Compound, Space group, Case, Functional, Remark, Surface formation energy [J m⁻²]
Ag₂Si₄Y₃, C2/m, "(010) facet, 8.4 Å thick film", LDA, doubtful: it includes the strain energy of another functional's geometry, 1.5
Se₆SnSr₅, C2/m, "(010) facet, 13.1 Å thick film", r²SCAN, -, 0.7
BS₂Se₃Y₆, C2/m, "(010) facet, 17.6 Å thick film", GGA-PBEsol, -, 1.0
Mg4ZnIn5, P-1, "(001) surface, 13.5 Å film", HSE, doubtful: it includes the strain energy of another functional's geometry, 0.6
MgTi5N6, C2/m, "(010) surface, 13.4 Å film", r²SCAN, -, 3.3
MgPb2S3, P-3m1, "(10-10) surface, 13.8 Å film", r²SCAN, -, 0.5
Ag₂BiIn₃, Fmm2, "(110) facet, 4.9 Å thick film", SevenNet-l3i5 (machine-learned potential), -, 0.4
CaGa4, I4/mmm, "(100) surface, 13.0 Å film", r²SCAN+D3(BJ)-ATM, doubtful: it includes the strain energy of another functional's geometry, 0.9
AuSn₂, C2/c, "(001) facet, 8.6 Å thick film", GGA-PBEsol, -, 0.7
CaPt3Si, I4mm, "(100) surface, 8.0 Å film", GGA-PBEsol, -, 1.5
CoCu₂Zr, I4/mmm, "(100) facet, 5.4 Å thick film", PET-OMat-S (machine-learned potential), -, 2.0
PaCl4, I41/amd, "(001) surface, 9.4 Å film", GGA-PBEsol, -, 0.1
CrB-type SrGe, Cmcm, "(001) surface, 10.3 Å film", GGA-PBEsol, -, 0.7
HNi₂, P3̄m1, "(101̄1) facet, 9.6 Å thick film", r²SCAN, -, 1.7
Mn3Co2, C2/c, "(001) surface, 5.8 Å film", MEAM (force field), -, 1.7
Se₃Y₂, C2/c, "(010) facet, 18.0 Å thick film", HSE, -, 0.4
As₂Cr, Cmc2₁, "(010) facet, 11.3 Å thick film", BLYP+U, doubtful: it includes the strain energy of another functional's geometry, 0.2
SbScSr, P4/nmm, "(100) facet, 4.5 Å thick film", HSE, doubtful: it includes the strain energy of another functional's geometry, 0.8
Mo₂Ta₃W₂, P1̄, "(010) facet, 17.9 Å thick film", r²SCAN+SOC, doubtful: it includes the strain energy of another functional's geometry, 3.5
ordered Cs₀.₆Rb₀.₄I, C2/m, "(100) facet, 7.6 Å thick film", HSE, -, 0.2
Cu2ZnAl2, Pmmn, "(100) surface, 6.1 Å film", GGA-PBEsol, -, 1.4
AgAl₅Co₂Cu₂, Cm, "(010) facet, 8.0 Å thick film", HSE, doubtful: it includes the strain energy of another functional's geometry, 1.6
PdTi₅, Cmmm, "(100) facet, 4.4 Å thick film", SG4, doubtful: it includes the strain energy of another functional's geometry, 2.0
Ag₄Au, R3̄m, "(101̄1) facet, 7.4 Å thick film", GGA-PBEsol, -, 1.2
K2NaRhF6, Fm-3m, "(110) surface, 8.9 Å film", HSE, -, 0.5
Ti4AuInC2, P-6m2, "(11-20) surface, 7.7 Å film", WC, doubtful: it includes the strain energy of another functional's geometry, 2.4
Ga₄InP₂Sb₃, R3m, "(112̄0) facet, 4.2 Å thick film", r²SCAN, -, 0.5
O₃TiTl₂, Pnma, "(100) facet, 18.9 Å thick film", GGA-PBEsol, -, 0.3
gamma-CsI₃Pb, Pnma, "(001) facet, 8.8 Å thick film", SevenNet-0 (machine-learned potential), -, 0.1
Ni₄Pt₅, I4/mmm, "(110) facet, 17.0 Å thick film", GGA-PBEsol, -, 2.2
BBiO₃, P2₁/c, "(001) facet, 7.9 Å thick film", HSE, -, 0.4
Al₄Fe₃Mn₂, P3̄m1, "(101̄0) facet, 14.1 Å thick film", PET-OMat-S (machine-learned potential), -, 2.0